Calculated properties

Crystal  Space group  Case  Functional  Remark  Result
NiSi  Pnma, no. 62  interstitial S diffusion, S on the Ni site with that atom kicked out in the ground state, along the fastest diffusion direction, [010]  PBEsol + harmonic transition-state theory on rescaled r²SCAN geometries and vibrations  not checked against measurements; the small cell strains the saddle, raising its energy; the barrier within one plane is at rougher settings; one saddle of the network is mostly a move of host atoms, with an assumed prefactor; an unconverged hop may be higher; a lower path may have been missed; most of the impurity would be trapped at vacancies, so a measured diffusivity would be lower  common logarithm of the diffusion constant in m² s⁻¹ at 100 °C -25.5; common logarithm of the diffusion constant in m² s⁻¹ at 400 °C -17.3; common logarithm of the diffusion constant in m² s⁻¹ at 800 °C -13.4; diffusion E_a (local Arrhenius slope, 400 °C) 1.37 eV; log₁₀ of the diffusivity prefactor in m²/s at 400 °C -7.0
4H-CSi  -  C_Si-P_Si complex, 4H polytype, charge +1, C1 symmetry, local vibrational mode: the 4th highest of 7, mostly of atoms other than the defect's C and P, in a phonon gap  DFT (r2SCAN)  -  fractional contribution to the mode kinetic energy from a C neighbour 1.82 Å away from the P of the defect 0.02
splitting of CH3OH* into CH3* + OH* on the mixed aluminum/rhodium-terminated RhAl(110) surface  -  -  rev-vdW-DF2  this method missed its lab check  E_a from the adsorbed reactant 1.43 eV; E_TS − E(gas-phase reactant) 0.72 eV
pseudomorphic Ag/Rh(111)  -  -  RPBE  the same calculation in r2SCAN+rVV10 missed its lab check on wetting  ΔE per atom for adding monolayer 1 from unstrained bulk metal (< 0 for wetting) -0.14 eV; differential formation energy per atom of monolayer 2 (reference: unstrained bulk metal) 0.13 eV; differential formation energy per atom of monolayer 3 (reference: unstrained bulk metal) 0.17 eV; change in surface energy on adding the first monolayer, relative to the bulk metal -0.35 J/m2; E_b per atom at 1 ML vs. free atoms (positive = bound) 2.16 eV; first-monolayer subsurface energy relative to the surface overlayer, per atom (negative if burial is favoured) 0.71 eV
a-HfO2 with a surface OH coverage of 6.7 per nm²  -  H2O adsorbed on a full inhibitor layer of methoxytrimethylsilane (bound by SiMe3(OMe) + H* → SiC3H9* + CH4O; 2.5 per nm²), supercell area of 1.19 nm²  r²SCAN+rVV10  this method missed its lab check on layers' densities and losses; one patch of a glass that a learned potential made  adsorption energy for molecular (undissociated) adsorption, negative if favourable -1.02 eV
B_Ga complexed with Sc_Ga at the (10-10) wall between 180° domains in wurtzite-structured GaN  -  zigzag inversion domain boundary (IDB*), charge state q = 0, defect at fractional coordinates (0.333, 0.667, 0) and (-0.667, -0.333, 0) of the non-polar parent cell, one defect per 99 Å² of wall, planar wall motion  LDA on r²SCAN+rVV10 geometries  not checked against measurements  highest overall energy barrier for domain-wall motion past the defect in the easier direction 3.706 eV; highest overall energy barrier for domain-wall motion past the defect in the harder direction 3.706 eV; E_b of the pristine domain wall (same wall area) 3.459 eV
amorphous indium-zinc oxide (5:1 In:Zn)  -  H atom (neighbours In at 1.92 Å (which has 4 O), In at 1.97 Å (4 O), In at 2.39 Å (5 O); nearest O at 2.66 and 2.79 Å) at an O vacancy holding two H (charge +2; as one H on metal and a hydroxyl; the missing O was bonded to 3 In; nearest metals In at 2.1 Å, In at 2.1 Å, In at 2.3 Å, In at 3.4 Å and In at 3.6 Å)  LAK on r²SCAN geometries  such values missed their lab check, which had only other elements; a learned potential made the glass; includes a lasting rearrangement of the glass  ²H NMR quadrupolar coupling parameter C_Q 0.052 MHz; electric field gradient asymmetry parameter 0.19
B occupying Si sites at the (011) twin plane in C54 TiSi2  -  solute coverage 3.53 nm⁻², axes a < b < c  PBEsol + Landauer transport  the same calculation in r2SCAN missed its lab check on pure metals' clean boundaries; may not be converged  RA_doped − RA_clean 0.015 fΩ m²; RA product 0.799 fΩ m²; mean reflection coefficient for electrons 32.8 %; Landauer–Büttiker conductance per unit area 0.4107 ×10¹⁵ S/m²
amorphous Si4O5N2  -  reaction Si-O + HF → Si-F + H-O of one molecule with one Si-O bond, at one 1.59 Å bond picked as typical, with the attacked Si bonded to 4 O, and the leaving O to 2 Si at an angle of 128° to the bond  transition-state theory on r²SCAN+rVV10  not checked against measurements; a learned potential made the glass; the attacked bond doesn't fully break; a higher saddle may lie on the way; no tunnelling or back reaction  log₁₀(k_0/s⁻¹) at 25 °C, with the zero-point term absorbed into the prefactor k_0 12.9; log10 of the rate constant in s⁻¹ from the pre-reaction complex at 400 °C 0.8; common logarithm of the rate per bond in s⁻¹ at sorption equilibrium with 1 bar of gas at 400 °C -2.9; log₁₀(k_0/s⁻¹) at 400 °C, with the zero-point term absorbed into the prefactor k_0 12.3; log10 of the rate constant in s⁻¹ from the pre-reaction complex at 900 °C 5.5; common logarithm of the rate per bond in s⁻¹ at sorption equilibrium with 1 bar of gas at 900 °C 0.7
gas-phase dissociation Ru(CO)3(PMe3) → Ru(CO)2(PMe3) + CO  -  -  PBE0-D3(BJ)//ωB97X-D3(BJ)  not checked against measurements  bond dissociation energy at 0 K 2.04 eV
single absorbed water molecule in amorphous InGaZnO4 (as H2O or 2 OH)  -  mean over sites beside voids, Fermi level at the conduction band minimum, against water vapour  hybrid DFT (HSE06)  a learned potential made the glass; not checked against measurements, and a related check on crystals missed; without dispersion  formation energy (charge 0, as two hydroxyls) -0.83 eV; formation energy (charge 0, as a whole molecule) -0.49 eV
C dangling bond (backed by three Si, a C adatom over a second-layer C) near the interface of nitrided SiO2 on the polar faces of 4H-SiC  -  0.5 Å into the amorphous SiO2 from interface 1, the Si face, (0001), of 4H-SiC against nitrided SiO2, total charge +1, reaction: C-H + H in a bond of the channel → bare C + H2  DFT (r2SCAN)  one path at one site in one model; the bonds that change differ from those named; an end point may not be fully relaxed; more than one step, with one saddle converged; the same calculation in HSE06 missed its lab check  energy of the transition state relative to the neutral dangling bond alone, H2 in the gas and a hole at the valence edge of 4H-SiC -0.67 eV
amorphous indium-zinc oxide (1:3 In:Zn)  -  O atom (bonded to 3 In and 1 Zn; 3.40 Å from the defect) at interstitial H (charge -1; as a hydroxyl; nearest metals Zn at 2.3 Å, Zn at 2.5 Å, Zn at 2.6 Å, In at 2.7 Å and Zn at 3.0 Å)  HSE06 on r²SCAN geometries  such values missed their lab check; a learned potential made the glass; it may ionize in a larger cell; metals trap two of the electrons, and in HSE06 such forms are almost never as stable as charge +1  ¹⁷O C_Q 3.61 MHz
bare Cu(111) versus amorphous SiO2 with 4.1 OH per nm²  -  initial uptake of tetrakis(ethylmethylamido)hafnium after the inhibitor 3-hexyne (100 Pa; a full layer wherever it stays), precursor at 10 Pa  transition-state theory on rev-vdW-DF2//r²SCAN+rVV10 (no better than guessing on published processes)  this method missed its lab check on sticking probabilities; first steps on ideal surfaces, not a film's selectivity; one patch of a glass that a learned potential made; the slab has a lower form; this approach missed its lab check on selectivity; uptake on Cu(111) is rough; uptake on SiO2 may be too high  decadic logarithm of the uptake rate ratio r(Cu(111))/r(SiO2) at 150 °C 0.0; decadic logarithm of the uptake rate ratio r(Cu(111))/r(SiO2) at 250 °C -16.6; decadic logarithm of the uptake rate ratio r(Cu(111))/r(SiO2) at 350 °C -1.5
W-doped m-Hf0.5Zr0.5O2 (space group P21/c), 12.5% W and 6.25% charge-compensating vacancies on the cation sites  -  zero pressure, one Zr14Hf12W4O64 SQS  DFT (LDA)  not checked against measurements; the polar phase is strongly distorted  ΔE vs. Pca2_1 -77.3 meV per formula unit
the reaction Ru(dmbd)(CO)3* → Ru(CH3C(CH2)C(CH2)CH2)(CO)3* + H* on Ru(10-15)  -  dmbd: 2,3-dimethylbutadiene  harmonic transition-state theory on optB88-vdW//rev-vdW-DF2  the same calculation in rev-vdW-DF2 missed its lab check on barriers; it probably has a faster way to split; only an estimate, as no saddle converged  lg(k_fwd/s⁻¹) at 200 °C 9.0; lg(k_fwd/s⁻¹) at 300 °C 9.8; lg(k_fwd/s⁻¹) at 400 °C 10.4; log10 of the reverse rate constant in s⁻¹ at 300 °C, per site at unit coverages -0.5; log10 of the reaction probability per incident gas molecule at 300 °C 0.0
L12 ZrIr3  Pm-3m  r2SCAN structure  r²SCAN + Boltzmann transport with a constant mean free path  this method missed its lab check  ordinary low-field Hall coefficient R_H at 295 K (negative for electrons) 1.66 ×10⁻¹⁰ m³/C
amorphous Si3N4 with 4.3 NH2 and 4.3 NH per 100 Å² of surface  -  Mo(CO)6 adsorbed on a full inhibitor layer of HCOOH (bound by HCOOH + NH2* → CHO2* + NH3; 4.3 per nm²), less one molecule per cell,, supercell area of 1.16 nm²  transition-state theory on rev-vdW-DF2//r²SCAN+rVV10  not checked against measurements; one patch of a glass that a learned potential made; the slab has a lower form; with estimated vibrations  Arrhenius activation energy E_a,des for desorption of the intact molecule, T = 250 °C 0.43 eV; log10 of the rate coefficient for molecular desorption in s⁻¹ at 150 °C 11.3; log10 of the rate coefficient for molecular desorption in s⁻¹ at 250 °C 12.3; log10 of the rate coefficient for molecular desorption in s⁻¹ at 350 °C 12.9
PdBi2  I4/mmm  r2SCAN structure  r²SCAN + SOC  without dispersion, so weakly bound layers or chains may lie too far apart; the lattice has imaginary phonons at 295 K in one or more functionals  ρλ along the a axis at constant λ 14.1 ×10⁻¹⁶ Ω m²; product of bulk resistivity and electron mean free path for current along c, with constant mean free path 19.9 ×10⁻¹⁶ Ω m²; ρλ (constant λ, from direction-averaged σ) 15.6 ×10⁻¹⁶ Ω m²
bare Au(111)  -  ordered monolayer of the alkyne C10H18 (R-C≡CH → RCC* + ½ H2, R = octyl)  BEEF-vdW on rev-vdW-DF2 geometries  not checked against measurements; without the herringbone reconstruction; a small difference, which magnifies errors  energy change per molecule added on taking the packing density from 3.92 to 4.58 per nm² (negative if energy is released) 0.1 eV; energy change per molecule added on taking the packing density from 4.58 to 5.49 per nm² (negative if energy is released) 0.2 eV
RuSi  Pm-3m  Cl trapped at a vacancy of Si, Cl next to 8 Ru and 6 Si, including the vacancy's formation, Cl taken from Cl2 gas, removed Si referred to the pure element  PBEsol on rescaled r²SCAN geometries  not checked against measurements  energy of solution ΔE_sol (ZPE not included) 3.90 eV; impurity solution energy after r2SCAN zero-point correction 3.92 eV
La,Ge-codoped m-ZrO2 (P21/c), 12.5% La and 6.25% Ge per cation site, compensating V_O on 3.12% of O sites  -  zero pressure, one Zr26La4Ge2O62 SQS  r²SCAN+rVV10  -  crystallographic density 5.880 g/cc; effective polar phonon frequency ω_eff 324 cm-1
O-site vacancy in amorphous quaternary In–Ga–Zn–O, In:Ga:Zn = 5:1:3  -  3 sites averaged, 3 In and 1 Zn around the O site  hybrid DFT (HSE06)  a learned potential made the glass; not checked against measurements  smallest single-jump barrier for the vacancy to move, charge +2 0.56 eV
bilayer of WSSe (S-W-Se from the bottom) on WSSe (Se-W-S from the bottom) sliding from AbA BcB to AbA CaC stacking  -  registry given bottom first, anions in caps  rev-vdW-DF2  not checked against measurements; sensitive to the choice of valence shells  E_DW (shear wall, FK model) 1.002 eV/nm; line energy of a tensile domain wall in the Frenkel-Kontorova model 1.577 eV/nm; tensile domain wall thickness in the FK model 6.34 nm
Cs single atom on a free-standing 1H-MoS2 monolayer with a single O-for-S substitution in the top S layer  -  in its adsorbed configuration, reached from the upper face  r²SCAN+rVV10  the spin state depends on the k-mesh  local magnetic moment on the Cs atom from Hirshfeld partitioning 0.00 μB; total magnetic moment 1 μB
NbN  P-6m2  interstitial W  RPBE on r²SCAN geometries  not checked against measurements  heat of solution of W from bulk tungsten 11.47 eV
oxygen vacancy near the a-ZrO2/a-Al2O3 interface  -  0.6 Å into the amorphous ZrO2 from interface 1, total charge +1, reaction: H in the O vacancy → the vacancy + H on a nearby anion  hybrid DFT (HSE06)  one path at one site in one model; not checked against measurements  E_a,fwd 2.47 eV; E_a,rev 0.47 eV; energy of reaction (final minus initial state) 1.99 eV
clean TiN(100)  -  reaction thiophene → C4H3S* + H* (by C-H scission, with the H going to the surface's N), 1.16 nm² surface unit cell, gas-phase pressure of 10 Pa  transition-state theory on r²SCAN+rVV10  this method missed its lab check on sticking probabilities; its electronic state is in doubt; the product can fall back, so it assumes a further step that takes 1 s; with estimated vibrations  log10(r_net / s⁻¹) per site at 150 °C, competing reactions neglected -15.6; log10(r_net / s⁻¹) per site at 250 °C, competing reactions neglected -14.2; log10(r_net / s⁻¹) per site at 350 °C, competing reactions neglected -14.0; log10(r_net / s⁻¹) per site at 450 °C, competing reactions neglected -13.9
In-Ga-Zn oxide (amorphous, 2:1:1 metal atomic ratio)  -  99 O atoms, melt-quench model no. 5, without defects  DFT (r2SCAN)  not checked against measurements; a learned potential made the glass  standard deviation of the initial-state O 1s core-level shift across atoms 0.36 eV; lowest O 1s core-electron binding energy (CEBE) shift from the site average in the initial-state picture -0.84 eV; ΔBE_max(O 1s) (initial-state approximation, referenced to the site average) 0.77 eV
bare Mo(110) slab  -  surface Mo atom (bonded to 10 Mo, and to I of the adsorbate; 0.1 Å above the adsorbate-free surface's top heavy atom; one of 3 alike) beside intact adsorbed EtI, surface coverage 0.89 nm⁻²  r²SCAN ΔSCF on r²SCAN+rVV10 geometries  its lab check passed, but had no case like this; at best metastable, as a reacted form is lower  Mo 3d5/2 core-level binding energy (CLBE, Fermi-level reference, aligned to one measured peak) 227.72 eV; binding energy offset of the molybdenum 3d5/2 photoemission peak from the substrate's own peak -0.17 eV; initial-state contribution to the Mo 3d5/2 core-level shift relative to the substrate peak -0.05 eV; final-state component of the Mo 3d5/2 CLS (referenced to the substrate line) -0.12 eV
single Al atom inserted into an amorphous SiN:H network with 20 at.% H  -  lowest-energy site per supercell, averaged over supercells  HSE06 on r²SCAN geometries  not checked against measurements; the glass is a bond-switching model; an electronic state is unsure; charge or spin leaves the guest in some cells; the guest binds to a flaw of the glass in some cells  (+1/0) defect level above the top of the valence band 3.70 eV
HfO2 with the monoclinic P21/c structure, La acceptors on 18.8% of the cation sublattice, O-site vacancies (4.69%) providing charge compensation  -  zero pressure, one Hf26La6O61 SQS  r²SCAN+rVV10  not checked against measurements  smallest pseudocubic lattice constant 5.203 Å; middle pseudocubic lattice parameter 5.265 Å; largest pseudocubic lattice parameter 5.341 Å